Simulation summary

r²SCAN gives carrollite (Co2CuS4) a lowest Drude plasma frequency in any crystal direction of 2.52 eV, a free-carrier plasma frequency along the direction where it is highest of 2.52 eV, a r.m.s. velocity on the Fermi surface of 2.43 10⁵ m/s, a ρ × λ of 20.2 10⁻¹⁶ Ω m², a ρ × λ (best axis) of 20.2 10⁻¹⁶ Ω m² and a ρ_0λ along the worst transport axis of 20.2 10⁻¹⁶ Ω m².
an optimally tuned hybrid (PBE-based, with a spin-orbit correction) gives SnI2F2 (space group R3) a computed lowest direct band gap minus fundamental band gap from the optimally tuned hybrid of 0.05 eV.
r2SCAN+rVV10 gives InCuCs2Cl6 (space group #225) a magnetic moment per atom of 0.00 μ_B/atom.
PBEsol+DMFT at 600 K, paramagnetic gives CrVO3F (space group Amm2) (double counting: following, kelvin: 600) a DMFT bandgap E_g in the PM phase of 0.4 eV, a maximum single-axis long-lived local moment of the paramagnetic phase from DMFT of 2.9 Bohr magnetons and a largest unscreened (instantaneous) local moment along one axis within DMFT of 3.04 Bohr magnetons.